1. amorphous oxide of In and Ga in the atomic ratio 1:1, O atom (bonded to 1 In and 2 Ga; 3.99 Å from the defect) at an O vacancy with one H 3.7 Å away (charge -1; as H on metal; the missing O was bonded to 1 In and 2 Ga; the metals nearest to the vacant site are In at 1.5 Å, In at 2.0 Å, In at 2.4 Å, In at 3.3 Å and Ga at 3.3 Å): HSE06 on r2SCAN geometries (remark: such values missed their lab check; a learned potential made the glass; it may ionize in a larger cell; metals trap two of the electrons, and in HSE06 such forms are almost never as stable as charge +1) ¹⁷O QCC (C_Q) 3.61 MHz
2. a-In–Ga–Zn–O with cation ratio In:Ga:Zn = 2:3:1, O atom (bonded to 1 In and 2 Ga; 3.34 Å from the defect) at an O vacancy holding one H (charge -1; as H on metal; the missing O was bonded to 2 In and 2 Ga; nearest metals In at 1.6 Å, In at 2.1 Å, Ga at 2.2 Å, Ga at 2.3 Å and Zn at 3.4 Å): LAK on r2SCAN geometries (remark: such values missed their lab check; a learned potential made the glass; metals trap two of the electrons, and in HSE06 such forms are almost never as stable as charge +1) ¹⁷O QCC (C_Q) 3.41 MHz
3. amorphous In-Ga oxide (In:Ga = 1:5), O atom (neighbours Ga at 1.81 Å (which has 4 O), Ga at 1.84 Å (4 O), Ga at 2.04 Å (3 O); 2.94 Å from the defect) at an O vacancy (charge 0; the missing O was bonded to 4 Ga; nearest metals Ga at 1.5 Å, Ga at 2.0 Å, Ga at 2.3 Å, Ga at 2.4 Å and Ga at 3.3 Å): r²SCAN (remark: such values missed their lab check; a learned potential made the glass) ¹⁷O QCC (C_Q) 5.75 MHz, EFG tensor asymmetry 0.73
4. amorphous InGaZnO₄ cooled from the melt at 3 K/ps, O atom (bonded to 1 In and 2 Ga; to 1 In, 2 Ga and 1 Zn without the defect; 2.57 Å from the defect) at an O vacancy with one H 3.4 Å away (charge -1; as H on metal; the missing O was bonded to 2 Ga and 2 Zn; the metals nearest to the vacant site are Zn at 1.3 Å, Zn at 1.6 Å, Ga at 2.3 Å, In at 2.8 Å and Ga at 3.2 Å): LAK on r2SCAN geometries (remark: such values missed their lab check; a learned potential made the glass; it may ionize in a larger cell; metals trap two of the electrons, and in HSE06 such forms are almost never as stable as charge +1; the sign means little, as η is near 1) ¹⁷O QCC (C_Q) -3.82 MHz
5. a-In–Ga–Zn–O with cation ratio In:Ga:Zn = 2:1:2, O atom (bonded to 2 In and 1 Zn; 3.57 Å from the defect) at interstitial H (charge -1; as a hydroxyl; nearest metals Zn at 2.6 Å, In at 2.6 Å, In at 2.9 Å, In at 2.9 Å and In at 3.0 Å): HSE06 on r2SCAN geometries (remark: such values missed their lab check; a learned potential made the glass; it may ionize in a larger cell; metals trap two of the electrons, and in HSE06 such forms are almost never as stable as charge +1) ¹⁷O QCC (C_Q) 4.73 MHz
6. a-In–Ga–Zn–O with cation ratio In:Ga:Zn = 2:1:3, O atom (bonded to 1 In, 1 Ga and 2 Zn at 1.91 to 2.17 Å), pristine, quenched model 3: LAK on r2SCAN geometries (remark: such values missed their lab check; a learned potential made the glass; the sign means little, as η is near 1) ¹⁷O QCC (C_Q) -2.45 MHz
7. amorphous oxide of In and Zn in the atomic ratio 1:2, O atom (bonded to 3 In and 1 Zn; 3.53 Å from the defect) at interstitial H (charge -1; as H on metal; nearest metals Zn at 1.6 Å, In at 2.2 Å, Zn at 2.4 Å, In at 3.1 Å and Zn at 3.1 Å): HSE06 on r2SCAN geometries (remark: such values missed their lab check; a learned potential made the glass; usually not the lowest form at this charge) ¹⁷O QCC (C_Q) -1.94 MHz
8. amorphous oxide of In and Zn in the atomic ratio 1:5, O atom (bonded to 4 Zn; 2.79 Å from the defect) at two interstitial H from a split H2 (charge 0; as one H on metal and a hydroxyl; the metals nearest to either H are Zn at 1.6 Å, Zn at 2.4 Å, Zn at 2.5 Å, In at 2.6 Å and In at 2.7 Å): HSE06 on r2SCAN geometries (remark: such values missed their lab check; a learned potential made the glass; includes a lasting rearrangement of the glass) ¹⁷O QCC (C_Q) -0.78 MHz
9. amorphous oxide of In and Ga in the atomic ratio 2:1, O atom (bonded to 1 In and 2 Ga; 2.95 Å from the defect) at interstitial H (charge +1; as a hydroxyl; nearest metals Ga at 2.3 Å, In at 2.4 Å, Ga at 2.6 Å, In at 3.0 Å and In at 3.4 Å): LAK on r2SCAN geometries (remark: such values missed their lab check; a learned potential made the glass) ¹⁷O QCC (C_Q) 5.28 MHz
10. amorphous oxide of In and Zn in the atomic ratio 2:1, O atom (bonded to 3 In and 1 Zn; 2.62 Å from the defect) at an O vacancy holding two H (charge +2; as one H on metal and a hydroxyl; the missing O was bonded to 4 In; nearest metals In at 1.9 Å, In at 2.0 Å, In at 2.4 Å, In at 2.6 Å and In at 3.3 Å): LAK on r2SCAN geometries (remark: such values missed their lab check; a learned potential made the glass; includes a lasting rearrangement of the glass) ¹⁷O QCC (C_Q) 4.76 MHz
11. amorphous oxide of Ga and Zn in the atomic ratio 1:1, O atom (bonded to 2 Ga and 2 Zn; 3.76 Å from the defect) at interstitial H (charge +1; as a hydroxyl; nearest metals Zn at 2.2 Å, Ga at 2.3 Å, Zn at 2.4 Å, Zn at 2.6 Å and Ga at 2.6 Å): r²SCAN (remark: such values missed their lab check; a learned potential made the glass) ¹⁷O QCC (C_Q) 2.47 MHz, EFG tensor asymmetry 0.33
12. amorphous oxide of In and Ga in the atomic ratio 3:1, O atom (bonded to 3 Ga; to 4 Ga without the defect; 3.72 Å from the defect) at interstitial H (charge -1; as a hydroxyl; nearest metals Ga at 2.4 Å, In at 2.6 Å, In at 2.7 Å, In at 2.8 Å and In at 2.9 Å): r²SCAN (remark: such values missed their lab check; a learned potential made the glass; metals trap two of the electrons, and in HSE06 such forms are almost never as stable as charge +1; includes a lasting rearrangement of the glass) ¹⁷O QCC (C_Q) 3.19 MHz, EFG tensor asymmetry 0.31
13. amorphous oxide of Ga and Zn in the atomic ratio 2:1, O atom (bonded to 2 Ga and 1 Zn; 3.38 Å from the defect) at interstitial H (charge +1; as a hydroxyl; nearest metals Ga at 2.2 Å, Ga at 2.4 Å, Ga at 2.6 Å, Ga at 3.1 Å and Zn at 3.3 Å): LAK on r2SCAN geometries (remark: such values missed their lab check; a learned potential made the glass) ¹⁷O QCC (C_Q) 6.03 MHz
14. amorphous In₂O₃, O atom (bonded to 4 In; 3.88 Å from the defect) at interstitial H (charge +1; as a hydroxyl; nearest metals In at 2.5 Å, In at 2.6 Å, In at 2.7 Å, In at 2.8 Å and In at 2.9 Å): LAK on r2SCAN geometries (remark: such values missed their lab check; a learned potential made the glass) ¹⁷O QCC (C_Q) 2.34 MHz
15. amorphous oxide of In and Zn in the atomic ratio 1:3, O atom (bonded to 2 In and 2 Zn at 1.89 to 2.43 Å), pristine, quenched model 7: LAK on r2SCAN geometries (remark: such values missed their lab check; a learned potential made the glass) ¹⁷O QCC (C_Q) 3.25 MHz
16. amorphous oxide of Ga and Zn in the atomic ratio 5:1, O atom (bonded to 2 Ga and 1 Zn; 3.83 Å from the defect) at interstitial H (charge -1; as H on metal; nearest metals Zn at 1.7 Å, Ga at 1.7 Å, Zn at 2.8 Å, Ga at 3.1 Å and Ga at 3.1 Å): r²SCAN (remark: such values missed their lab check; a learned potential made the glass; usually not the lowest form at this charge) ¹⁷O QCC (C_Q) 5.84 MHz, EFG tensor asymmetry 0.58
17. a-In–Ga–Zn–O with cation ratio In:Ga:Zn = 1:3:2, O atom (bonded to 1 In, 2 Ga and 1 Zn; 3.31 Å from the defect) at an O vacancy with one H 3.9 Å away (charge -1; as H on metal; the missing O was bonded to 2 Ga and 1 Zn; the metals nearest to the vacant site are Zn at 1.2 Å, Ga at 1.8 Å, Ga at 2.2 Å, Zn at 3.1 Å and Zn at 3.6 Å): r²SCAN (remark: such values missed their lab check; a learned potential made the glass; metals trap two of the electrons, and in HSE06 such forms are almost never as stable as charge +1; includes a lasting rearrangement of the glass) ¹⁷O QCC (C_Q) 2.85 MHz, EFG tensor asymmetry 0.75
18. amorphous Ga2O3, O atom (bonded to 2 Ga; to 3 Ga without the defect; 3.18 Å from the defect) at interstitial H (charge -1; as a hydroxyl; nearest metals Ga at 2.5 Å, Ga at 2.5 Å, Ga at 2.7 Å, Ga at 2.9 Å and Ga at 3.1 Å): r²SCAN (remark: such values missed their lab check; a learned potential made the glass; metals trap two of the electrons) ¹⁷O QCC (C_Q) 5.30 MHz, EFG tensor asymmetry 0.36
19. a-In–Ga–Zn–O with cation ratio In:Ga:Zn = 3:1:2, O atom (bonded to 3 In and 1 Ga; 2.78 Å from the defect) at an O vacancy holding two H (charge 0; as two H on metals; the missing O was bonded to 2 In, 1 Ga and 1 Zn; nearest metals In at 2.0 Å, In at 2.2 Å, Ga at 2.3 Å, Zn at 2.8 Å and Ga at 3.3 Å): r²SCAN (remark: such values missed their lab check; a learned potential made the glass; includes a lasting rearrangement of the glass) ¹⁷O QCC (C_Q) -2.85 MHz, EFG tensor asymmetry 0.21
20. a-In–Ga–Zn–O with cation ratio In:Ga:Zn = 5:1:6, O atom (bonded to 4 Zn; 3.08 Å from the defect) at interstitial H (charge -1; as a hydroxyl; nearest metals Zn at 2.3 Å, Zn at 2.4 Å, Zn at 2.5 Å, In at 2.9 Å and Zn at 2.9 Å): r²SCAN (remark: such values missed their lab check; a learned potential made the glass; it may ionize in a larger cell; metals trap two of the electrons, and in HSE06 such forms are almost never as stable as charge +1; includes a lasting rearrangement of the glass; the sign means little, as η is near 1) ¹⁷O QCC (C_Q) 1.58 MHz, EFG tensor asymmetry 0.97
21. amorphous oxide of Ga and Zn in the atomic ratio 1:5, O atom (bonded to 4 Zn; 3.89 Å from the defect) at interstitial H (charge -1; as H on metal; nearest metals Zn at 1.7 Å, Zn at 1.7 Å, Ga at 2.9 Å, Zn at 3.2 Å and Zn at 3.2 Å): LAK on r2SCAN geometries (remark: such values missed their lab check; a learned potential made the glass; usually not the lowest form at this charge) ¹⁷O QCC (C_Q) -1.55 MHz
22. a-In–Ga–Zn–O with cation ratio In:Ga:Zn = 3:1:1, O atom (bonded to 3 In and 1 Ga; 3.48 Å from the defect) at an O vacancy (charge 0; the missing O was bonded to 4 In; nearest metals In at 1.8 Å, In at 2.1 Å, In at 2.4 Å, In at 2.6 Å and In at 3.8 Å): HSE06 on r2SCAN geometries (remark: such values missed their lab check; a learned potential made the glass; the sign means little, as η is near 1) ¹⁷O QCC (C_Q) -1.88 MHz
23. amorphous oxide of In and Ga in the atomic ratio 1:2, O atom (bonded to 1 In and 2 Ga; 3.93 Å from the defect) at an O vacancy holding one H (charge -1; as H on metal; the missing O was bonded to 3 Ga; nearest metals Ga at 1.6 Å, Ga at 2.1 Å, Ga at 2.9 Å, In at 3.1 Å and In at 3.4 Å): LAK on r2SCAN geometries (remark: such values missed their lab check; a learned potential made the glass; metals trap two of the electrons, and in HSE06 such forms are almost never as stable as charge +1; includes a lasting rearrangement of the glass) ¹⁷O QCC (C_Q) 4.57 MHz
24. amorphous oxide of In and Zn in the atomic ratio 5:1, O atom (bonded to 3 In and 1 Zn at 2.05 to 2.35 Å), pristine, quenched model 7: LAK on r2SCAN geometries (remark: such values missed their lab check; a learned potential made the glass) ¹⁷O QCC (C_Q) 1.84 MHz